* monoclinic Li<sub>3</sub>Zn<sub>2</sub>SbO<sub>6</sub> (space group C2/m, #12): PBE shortest interatomic distance 2.018 Å
* monoclinic ordered FeGe<sub>0.5</sub>Si<sub>0.5</sub> (space group P2<sub>1</sub>, #4): PBEsol shortest interatomic distance 2.291 Å
* monoclinic TiTaSi<sub>4</sub> (space group P2<sub>1</sub>/m, #11): LDA shortest interatomic distance 2.399 Å
* monoclinic TiW (space group P2<sub>1</sub>/m, #11): PBEsol shortest interatomic distance 2.679 Å
* Hg4S2SeTe (space group Cm): PBEsol shortest interatomic distance 2.525 Å
* CoPtGeSi (space group P21): PBEsol shortest interatomic distance 2.343 Å
* monoclinic ordered Zr<sub>0.5</sub>Ti<sub>0.5</sub>O<sub>2</sub> (space group P2<sub>1</sub>, #4): r2SCAN shortest interatomic distance 1.878 Å
* monoclinic VRuO<sub>4</sub> (space group P2<sub>1</sub>/c, #14): LDA shortest interatomic distance 1.900 Å
* monoclinic Pb<sub>2</sub>Be<sub>2</sub>MgS<sub>5</sub> (space group C2/m, #12): PBE shortest interatomic distance 1.978 Å
* monoclinic Ru<sub>3</sub>Ga<sub>4</sub> (space group C2/m, #12): PBEsol shortest interatomic distance 2.492 Å
* monoclinic ordered NaBiS<sub>1.5</sub>Te<sub>0.5</sub> (space group Cm, #8): PBE shortest interatomic distance 2.806 Å
* monoclinic Zr<sub>4</sub>CN<sub>3</sub> (space group C2/m, #12): PBEsol shortest interatomic distance 2.277 Å